DFT results

At the DFT-PBE level, wurtzite BN (-3.6% biaxial strain in the (10-10) plane, other dimensions held) shows a strain energy of 56.18 meV/atom and an average in-plane stress (tensile positive) of -43.68 GPa. At the DFT-PBEsol level, hcp Zn (space group P63/mmc) (+3.6% uniaxial strain along [11-20]) (remark: doubtful: the k-mesh, or the interpolation on it, may be too coarse) shows a strain energy of 7.893 meV/atom and a uniaxial tensile stress (negative in compression) of 3.287 GPa. At the MEAM (force field) level, wurtzite SiC (+1.6% biaxial strain in the (11-20) plane) shows a strain energy of 8.405 meV/atom and an average in-plane stress (tensile positive) of 7.942 GPa. At the DFT-PBE level, zincblende GaSb (+2% biaxial strain in the (001) plane, other dimensions held) shows a strain energy of 7.442 meV/atom and an average in-plane stress (tensile positive) of 1.877 GPa. According to DFT-PBEsol, wurtzite BP (space group P6$_3$mc) (+2% biaxial strain in the (0001) plane) has a strain energy of 12.94 meV/atom and an average in-plane stress (tensile positive) of 8.683 GPa. At the PET-OMat-S (machine-learned potential) level, Li3As (space group P63/mmc) (+2% uniaxial strain along [0001]) shows a strain energy of 1.825 meV/atom and a uniaxial tensile stress (negative in compression) of 1.730 GPa. According to DFT-PBEsol, ordered Si$_{0.5}$Ge$_{0.25}$Sn$_{0.25}$ (space group Fmm2) (-1.5% uniaxial strain along [010], other dimensions held) has a strain energy of 1.707 meV/atom and a uniaxial tensile stress (negative in compression) of -1.380 GPa. At the PET-OMat-S+D3(BJ) (machine-learned potential) level, ordered Ge$_{0.5}$Si$_{0.5}$C (space group P-6m2) (-1% uniaxial strain along [1-100]) shows a strain energy of 1.275 meV/atom and a uniaxial tensile stress (negative in compression) of -3.559 GPa. At the SevenNet-l3i5 (machine-learned potential) level, ordered Sn$_{0.5}$Ge$_{0.25}$Si$_{0.25}$ (space group P-4m2) (+1.2% biaxial strain in the (001) plane) shows a strain energy of 1.936 meV/atom and an average in-plane stress (tensile positive) of 0.912 GPa. At the DFT-PBE level, B$_2$NAs (space group P-4m2) (+2% biaxial strain in the (100) plane) shows a strain energy of 11.51 meV/atom and an average in-plane stress (tensile positive) of 9.229 GPa. According to PET-MAD-S 1.6+D3(BJ) (machine-learned potential), zincblende AlAs (+1% biaxial strain in the (111) plane) has a strain energy of 2.288 meV/atom and an average in-plane stress (tensile positive) of 1.570 GPa. At the PET-MAD-S 1.6 (machine-learned potential) level, zincblende BeTe (+3.6% biaxial strain in the (110) plane, other dimensions held) shows a strain energy of 23.68 meV/atom and an average in-plane stress (tensile positive) of 4.316 GPa. At the DFT-PBE level, alpha-quartz SiO2 (space group P3121) (+2.4% biaxial strain in the (0001) plane, other dimensions held) shows a strain energy of 3.822 meV/atom and an average in-plane stress (tensile positive) of 1.852 GPa. According to DFT-PBE, rocksalt BaSe (+1.5% biaxial strain in the (001) plane) has a strain energy of 4.191 meV/atom and an average in-plane stress (tensile positive) of 1.217 GPa. According to DFT-PBEsol, RbN$_3$ (space group P4/mmm) (+3% biaxial strain in the (100) plane) has a strain energy of 5.427 meV/atom and an average in-plane stress (tensile positive) of 1.574 GPa. According to r2SCAN+rVV10, hexagonal graphite (C) (-1.2% biaxial strain in the (0001) plane) has a strain energy of 10.68 meV/atom and an average in-plane stress (tensile positive) of -16.46 GPa. At the PET-OMAD-S (machine-learned potential) level, zincblende CdTe (space group F-43m) (+2.4% biaxial strain in the (001) plane, other dimensions held) shows a strain energy of 10.16 meV/atom and an average in-plane stress (tensile positive) of 1.851 GPa. At the DFT-PBE level, MgGeN$_2$ (space group R3m) (-0.75% biaxial strain in the (0001) plane) shows a strain energy of 1.437 meV/atom and an average in-plane stress (tensile positive) of -2.401 GPa. According to DFT-PBEsol, CaC2-I (space group I4/mmm) (+1.5% uniaxial strain along [110]) has a strain energy of 1.032 meV/atom and a uniaxial tensile stress (negative in compression) of 1.490 GPa. According to RPBE, HT-LiCoO2 (biaxial ε∥ = +1.5%, (0001) plane) has a strain energy of 4.234 meV/atom and an average in-plane stress (tensile positive) of 5.157 GPa. According to r2SCAN+D3(BJ), rutile SnO2 (space group P42/mnm) (-3% biaxial strain in the (001) plane) has a strain energy of 24.79 meV/atom and an average in-plane stress (tensile positive) of -10.89 GPa. At the GFN1-xTB (tight binding) level, ordered Sn$_{0.25}$Si$_{0.75}$ (space group P3m1) (+2% biaxial strain in the (0001) plane) shows a strain energy of 7.994 meV/atom and an average in-plane stress (tensile positive) of 2.634 GPa. According to GFN1-xTB (tight binding), ordered In$_{0.5}$Al$_{0.5}$P (space group P3m1) (-0.8% biaxial strain in the (0001) plane) has a strain energy of 1.334 meV/atom and an average in-plane stress (tensile positive) of -1.133 GPa. According to GFN1-xTB (tight binding), hcp Ti (-1.2% biaxial strain in the (0001) plane) has a strain energy of 3.976 meV/atom and an average in-plane stress (tensile positive) of -3.378 GPa. According to DFT (r2SCAN), zinc-blende BeSe (space group F-43m) (-1.5% uniaxial strain along [111]) has a strain energy of 2.074 meV/atom and a uniaxial tensile stress (negative in compression) of -2.501 GPa. At the PET-MAD-S 1.6+D3(BJ) (machine-learned potential) level, Al2NP (space group R3m) (-0.8% biaxial strain in the (0001) plane) shows a strain energy of 1.359 meV/atom and an average in-plane stress (tensile positive) of -1.873 GPa. At the SCAN level, HfSiC$_2$ (space group R3m) (-1.2% biaxial strain in the (0001) plane) shows a strain energy of 4.226 meV/atom and an average in-plane stress (tensile positive) of -4.336 GPa. According to DFT-PBE, ordered ZnS$_{0.5}$Se$_{0.5}$ (space group P-4m2) (-1% biaxial strain in the (001) plane) has a strain energy of 1.396 meV/atom and an average in-plane stress (tensile positive) of -0.900 GPa. At the EAM (force field) level, fcc Au (+2% biaxial strain in the (001) plane) shows a strain energy of 2.327 meV/atom and an average in-plane stress (tensile positive) of 1.000 GPa. According to PET-MAD-S 1.6 (machine-learned potential), yuanjiangite (AuSn) (+0.8% biaxial strain in the (11-20) plane) has a strain energy of 1.064 meV/atom and an average in-plane stress (tensile positive) of 0.833 GPa. At the DFT (LDA) level, AlBP2 (space group P-4m2) (-1.5% biaxial strain in the (110) plane) shows a strain energy of 4.897 meV/atom and an average in-plane stress (tensile positive) of -3.465 GPa. At the DFT-PBEsol level, perovskite CsCdF3 (biaxial ε∥ = -1%, (001) plane) shows a strain energy of 1.463 meV/atom and an average in-plane stress (tensile positive) of -1.296 GPa.